DFT results

We ran DFT (r2SCAN) on MgHf3ZrN5 [Cm, No. 8] and found that its formation energy per atom is -1.92 eV/atom.
We ran PET-OMat-S+D3(BJ) (machine-learned potential) on a sheet of HfZrSSe3 [Cm] (1 layer) and found that its formation energy per atom is -1.32 eV/atom.
When La3Al5SnO14 [P321] is calculated with SCAN (remark: doubtful: it includes the strain energy of another functional's geometry), the formation energy per atom is -3.40 eV/atom.
We ran optB86b-vdW on Ta4Mo3 [C2/m] (remark: doubtful: it includes the strain energy of another functional's geometry) and found that its formation energy per atom is -0.16 eV/atom.
We ran DFT (r2SCAN) on VSn2Se6 [R-3, No. 148] (remark: not the ground state; doubtful: it includes the strain energy of another functional's geometry) and found that its formation energy per atom is -0.47 eV/atom.
When PdCu4 [I4/m] is calculated with DFT (r2SCAN), the formation energy per atom is -0.07 eV/atom.
When Ti2MoGa2 [P4/mbm, No. 127] is calculated with r²SCAN+SOC (remark: doubtful: it includes the strain energy of another functional's geometry), the formation energy per atom is -0.41 eV/atom.
We ran DFT (r2SCAN) on CuSnSb2 [I-42d, No. 122] and found that its formation energy per atom is 0.06 eV/atom.
We ran MACE-MPA-0 (machine-learned potential) on Ti4Mo4C3N5 [P3m1, No. 156] and found that its formation energy per atom is -0.72 eV/atom.
We ran r²SCAN+rVV10 on Co7Ni [Fm-3m, No. 225] and found that its formation energy per atom is -0.02 eV/atom.
We ran rVV10 on BaSbSe2F [P21/c, No. 14] and found that its formation energy per atom is -1.80 eV/atom.
We ran MACE-MPA-0 (machine-learned potential) on Ti8C2N [C2/m, No. 12] and found that its formation energy per atom is -0.68 eV/atom.